{"compound": "Fe2Ni7", "space_group": "P-31m", "method": "r2SCAN with spin-orbit coupling, self-consistent", "magnetic anisotropy constant K (r²SCAN, self-consistent) [MJ/m³]": 0.59, "E_MCA per magnetic atom (self-consistent r2SCAN+SOC) [meV]": 0.040}
{"compound": "CaFe4B4", "space_group": "P42/n", "method": "r2SCAN with spin-orbit coupling, self-consistent", "magnetic anisotropy constant K (r²SCAN, self-consistent) [MJ/m³]": -1.27, "E_MCA per magnetic atom (self-consistent r2SCAN+SOC) [meV]": -0.189}
{"compound": "Co₂GaAl", "space_group": "Fm-3m, cubic", "method": "r2SCAN with spin-orbit coupling, self-consistent", "magnetic anisotropy constant K (r²SCAN, self-consistent) [MJ/m³]": 0.19, "E_MCA per magnetic atom (self-consistent r2SCAN+SOC) [meV]": 0.028}